[HSE06] hexagonal La2O3 (space group P-3m1), Ti on La's site, charge +2, spin 1/2, about Cs symmetry: spin population summed over all La atoms = -0.01 electrons, spin population summed over all O atoms = 1.01 electrons, spin population summed over all Ti atoms = -0.01 electrons
[rev-vdW-DF2] hydroxylated α-Al₂O₃(0001) surface with 15.3 bridging OH groups per nm², band of the symmetric Mo-F stretch of F bonded to Mo (one mode per cell) at the reacting site before the step O-H* + (O)2MoF4* → (O)3MoF3* + HF (earlier: MoF6 binds at O-H and loses F as HF, then the grafted group loses F as HF to another O-H), A_cell = 1.4 nm²: d_avg of the bonds involved in the stretching mode = 1.904 Å
[HSE06 on r2SCAN geometries] amorphous InGaZnO₄ quenched at 270 K/ps, Ga atom (neighbours O at 1.89, 1.89 and 1.94 Å; nearest metal In at 2.99 Å; 1.88 Å from the defect) with the most spin in its sphere at an O vacancy holding one H (charge 0; as H on metal; the missing O was bonded to 2 In and 1 Ga; nearest metals Ga at 1.9 Å, In at 2.3 Å, Zn at 2.7 Å, In at 2.7 Å and In at 3.6 Å) (remark: not checked against measurements; a learned potential made the glass; it may ionize in a larger cell; this method's Ga and In couplings were 30 to 70% too small in two measured radicals; the isotropic part lacks core polarization; this form is never the stable one in HSE06): ⁶⁹Ga isotropic hyperfine coupling constant = 4215 MHz, ⁶⁹Ga principal HFCC (smallest in magnitude) = 4134 MHz, ⁶⁹Ga hyperfine principal value (intermediate in magnitude) = 4135 MHz, ⁶⁹Ga hyperfine tensor eigenvalue of greatest magnitude = 4377 MHz
[rev-vdW-DF2] CH₃ on Mo(321) precovered with 1.2 ethylbenzene molecules per nm², 1.67 nm² cell, PhEt: ethylbenzene: shortest C-Mo distance (adsorbate C, surface Mo) = 2.23 Å, r_max(C–H), adsorbate-internal bonds = 1.13 Å